Simulation summary

| compound | case | method | remark | result |
|---|---|---|---|---|
| hexane adsorbed on α-cristobalite SiO2(101) with 4.9 single silanols per nm² | 0.61 intact molecules per nm² | rev-vdW-DF2//r2SCAN+rVV10 | the same calculation in r2SCAN+rVV10 missed its lab check | adsorption energy, defined as E(adsorbate/surface) − E(surface) − E(free adsorbate) -0.42 eV |
| InMe3 adsorbed on bare Si(100), with buckled dimers (p(2×2)) | 0.85 intact molecules per nm² | RPBE-D3//r2SCAN+rVV10 | the same calculation in r2SCAN+rVV10 missed its lab check; at best metastable, as a reacted form is lower in r2SCAN+rVV10 | adsorption energy, defined as E(adsorbate/surface) − E(surface) − E(free adsorbate) -0.46 eV |
| SiH3Cl adsorbed on OH-terminated amorphous Al2O3 (7.2 OH nm⁻²) | 0.90 intact molecules per nm² | ωB97M-V//r2SCAN+rVV10 | not checked against measurements; one small patch, and a learned potential made the glass; the surface is metastable, as it has a lower form; a bond of the surface opens | adsorption energy, defined as E(adsorbate/surface) − E(surface) − E(free adsorbate) -1.10 eV |
| HCl/anatase-TiO2(101), clean surface | 0.86 intact molecules per nm² | r2SCAN+rVV10 | not checked against measurements | adsorption energy, defined as E(adsorbate/surface) − E(surface) − E(free adsorbate) -0.59 eV |
| H2O2 adsorbate on monoclinic HfO2(001) bearing 7.6 bridging F per nm² from fluorination | 0.95 intact molecules per nm² | ωB97M-V//r2SCAN+rVV10 | not checked against measurements; one of several forms of this termination; the surface is metastable, as it has a lower form | adsorption energy, defined as E(adsorbate/surface) − E(surface) − E(free adsorbate) -1.49 eV |
| WCl5 on β-Si3N4(0001) with surface coverages of 6.0 OH/nm² and 6.0 NH/nm² | 0.67 intact molecules per nm² | rev-vdW-DF2//r2SCAN+rVV10 | not checked against measurements; the surface is metastable, as it has a lower form; a bond of the surface opens | adsorption energy, defined as E(adsorbate/surface) − E(surface) − E(free adsorbate) -1.41 eV |
| CH3CH2CHCH2 on Ru(10-15) | - | optB88-vdW//rev-vdW-DF2 | the same calculation in rev-vdW-DF2 missed its lab check | energy of adsorption (negative = exothermic) -1.93 eV; formation energy (reference species: CH4(g), H2(g)) 1.51 eV |
| N(CH3)3 adsorbed on Rh(111) precovered with 9.9 AlCl per nm² | 1.01 nm² cell | RPBE//rev-vdW-DF2 | the same calculation in rev-vdW-DF2 missed its lab check on clean surfaces | energy of adsorption (negative = exothermic) 0.16 eV |
| NH2 adsorbed on Si0.5Ge0.5(100) with OH on the Si and H on the Ge of each dimer, on alternate sides of the row | 0.82 intact molecules per nm² | rev-vdW-DF2//r2SCAN+rVV10 | not checked against measurements; one random arrangement of the alloy; at best metastable, as a reacted form is lower in r2SCAN+rVV10; a bond of the surface opens | adsorption energy, defined as E(adsorbate/surface) − E(surface) − E(free adsorbate) -2.20 eV |